Calculated properties

Formula & Symmetry & Theory & Result \\
\hline
Mg2AgN & #63 & r2SCAN & density ρ 4.76 g/cm3 \\
orthorhombic MgCo$_{2}$Ga$_{3}$ & Cmcm & r2SCAN & closest Co–Ga contact distance 2.40 Å; closest Mg–Co contact distance 2.69 Å \\
LaOs4B4 & P42/n & r2SCAN & ε$_{2}$ at 3 eV excluding the intraband (Drude) term 20; ε$_{2}$ at 5 eV excluding the intraband (Drude) term 12 \\
Fe2ScOsO8 & Cmmm & r2SCAN+U & oxygen 2p occupation number per atom 4.9; band center ε_2p − E$_{VBM}$ of occupied O states -3.38 eV \\